Simulation summary

In experiments on Mg2Si (Fm-3m), the smallest direct gap is 2.27 eV (antifluorite, E0 transition at k = 0, tentative assignment, electroreflectance). Calculations on Mg2Si (Fm-3m) with B3LYP yield a computed smallest direct gap of 2.982 eV.
Calculations on Mg<sub>2</sub>CdHgS<sub>2</sub>Se<sub>2</sub> (#25) with DFT-r2SCAN yield a static dielectric constant of 10.0.
With r2SCAN+D4, we obtain for K<sub>2</sub>CuGaF<sub>6</sub> (#12) an electron effective mass of 0.80 m_e.
With r2SCAN+rVV10, we obtain for Ba2CdF6 (Immm) (remark: doubtful) a hole mass (harmonic mean over directions) of 4.784 m_e.
With vdW-DF2, we obtain for CaSn<sub>2</sub> (#164) a formation energy of -0.42 eV/atom.
With MACE-MPA-0 (machine-learned potential), we obtain for Ca<sub>2</sub>Zn<sub>3</sub>STe<sub>4</sub> (#160) an elastic constant C44 of 6.76 GPa, a Poisson's ratio (Hill average) of 0.360, a longitudinal speed of sound in a polycrystal of 3.581 km/s, a transverse speed of sound in a polycrystal of 1.674 km/s and an elastic Debye temperature of 175.1 K.
With SevenNet-0 (machine-learned potential), we obtain for In<sub>2</sub>Ti<sub>2</sub>O<sub>7</sub> (#12) a shear modulus (Hill average) of 37.23 GPa, a Young's modulus (Hill average) of 101.3 GPa, a Poisson's ratio (Hill average) of 0.361, a longitudinal speed of sound in a polycrystal of 6.056 km/s, a transverse speed of sound in a polycrystal of 2.828 km/s and an elastic Debye temperature of 391.6 K.
Calculations on LuAlBr<sub>4</sub>Cl<sub>2</sub> (#5) with PET-OMat-S+D3(BJ) (machine-learned potential) yield a volume of 28.2 Å³/atom.